Within r2SCAN+rVV10, an α-In2Se3-type monolayer of GaInSSe2 (Se-Ga-S-In-Se from the bottom) (the polar form is the one with its fourfold metal below, uniform polarization reversal at fixed lattice, starting with the fourfold metal below and sixfold above, s is the path length over all atoms) (remark: not checked against measurements) is found to have an E − E_start at s = 0.32 Å of 12.4 meV per 5-atom cell, an E − E_start at s = 0.64 Å of 45.5 meV per 5-atom cell, an E − E_start at s = 0.97 Å of 95.0 meV per 5-atom cell, an E − E_start at s = 1.29 Å of 158.5 meV per 5-atom cell, an E − E_start at s = 1.62 Å of 234.4 meV per 5-atom cell and an E − E_start at s = 1.95 Å of 317.7 meV per 5-atom cell.